N on O's site in amorphous InGaZnO4 of low density (5.24 g/cm³), at an O site originally bonded to Zn at 1.99 Å, Zn at 2.00 Å, In at 2.05 Å, In at 2.16 Å by HSE06 (remark: a learned potential made the glass; not checked against measurements, and a related check on crystals missed; a single hole may be bound too weakly; one site in one model) => (0/+) thermodynamic transition level below the conduction band edge 0.77 eV, (−/0) thermodynamic transition level below the conduction band edge 1.07 eV, (0/+) thermodynamic transition level above the valence band edge 1.64 eV, (−/0) thermodynamic transition level above the valence band edge 1.34 eV